First-principles data

At the ωB97M-V//ωB97X-D3(BJ) level, gaseous TiPh(OMe)2 (name: dimethoxo(phenyl)titanium) (remark: not checked against measurements) shows an adiabatic electron affinity of 0.55 eV.

According to ωB97M-V//ωB97X-D3(BJ), gaseous Cu(MeCp) (name: (methylcyclopentadienyl)copper) (remark: not checked against measurements) has an adiabatic electron affinity of 0.71 eV.